At the WC level, BaTeSe2 [P4mm, no. 99] ((001) biaxial strain, ε∥ = +2%, ε⊥ = 0) shows a calculated band gap of 0.0 eV.
According to WC, CsCl-type cobalt monosilicide ((001) biaxial strain, ε∥ = -2.25%, ε⊥ = 0) has a calculated band gap of 0.0 eV.
At the DFT (r2SCAN) level, Rb2ZrClBr5 [I4mm, no. 107] shows a calculated band gap of 3.1 eV.
At the MVS level, In2Al2NP3 [Pmm2, no. 25] ([010] axis strained uniaxially by -1.5%) shows a calculated band gap of 0.8 eV.
According to r2SCAN+SOC, Sr4SbPBr2 [I-4m2, no. 119] (pressure: 4 GPa) has a calculated band gap of 1.0 eV.
According to hybrid DFT (HSE06), PbSn5Se6 [C2/m, no. 12] (strained +1.2% in shear between [001] and [010]) has a calculated band gap of 0.0 eV.
According to WC, Mg3ZnTe4 [P-43m, no. 215] ((111) in-plane biaxial strain of +3%) has a calculated band gap of 1.7 eV.
At the DD-r2SCANH level, K2CdSiTe4 [I-42m, no. 121] (strained +2.4% in shear between [110] and [001]) shows a calculated band gap of 2.3 eV.
According to HISS, GdCo2IrPt2 [Imma, no. 74] has a calculated band gap of 0.0 eV.
At the hybrid DFT (HSE06) level, CaNiSn [P4/nmm] shows a calculated band gap of 0.0 eV.
At the PBE0-1/3+SOC level, Mg3Te2Cl2 [I2_13, no. 199] shows a calculated band gap of 4.5 eV.
At the DFT (LDA) level, B6P (boron subphosphide) [R-3m, no. 166] shows a calculated band gap of 2.5 eV. Measurements on B6P (R-3m) find a band gap of 3.4 eV (rhombohedral, 298 K, indirect).
At the r2SCAN+rVV10 level, MgTi2Au3 [P4/mmm, no. 123] shows a calculated band gap of 0.0 eV.
According to r2SCAN0+SOC, RbCdSbBr3Cl3 [P1, no. 1] ([100] axis strained uniaxially by -1.6%) has a calculated band gap of 4.5 eV.
According to mBEEF, CoPdAu2In [P3m1, no. 156] (remark: not the ground state) has a calculated band gap of 0.0 eV.
At the hybrid DFT (HSE06) level, Cd2MgS3 [P6_3mc, no. 186] shows a calculated band gap of 2.7 eV.